Simulation summary

| Formula | Space group | Theory | Exciton binding energy (lowest direct state) [eV] | Energy of the lowest optically active exciton [eV] | Refractive index n at 589 nm with electron-hole interaction | observed |
|---|---|---|---|---|---|---|
| BNaO2 | No. 9 | G0W0+BSE | 1.486 | 5.784 | 1.506 | BNaO2 (R-3c): refractive index = 1.461 (at 589 nm, least principal value) |